Computed values

formula & symmetry & functional & θ$_{D}$ from the mean sound velocity [K] \\
\hline
MgPtTe & F-43m & DFT-PBEsol & 221.9 \\